First-principles data

## Cr3VZr2Nb6 (Cmmm)
PBEsol results
density: 8.090 g/cm³
mean distance to the nearest neighbour: 2.683 Å
lattice constant a: 4.359 Å
lattice constant b: 13.39 Å
lattice constant c: 6.658 Å
mean distance from V to its 8 nearest neighbours: 2.840 Å